| Formula | Space group | System | Method | Result |
|---|---|---|---|---|
| CsLaSiS₄ | #62 | - | r2SCAN+rVV10 | net magnetization 0.00 μ_B/atom |
| Al₄GeO₂(AsO₄)₄ | #1 | neutral missing O atom, oxygen-rich environment | DFT (r2SCAN) | energy of formation 3.05 eV |